Computed values

* ordered Ag₂Te₀.₅Se₂.₅ (space group I4/m): PBEsol volume 21 Å³ per atom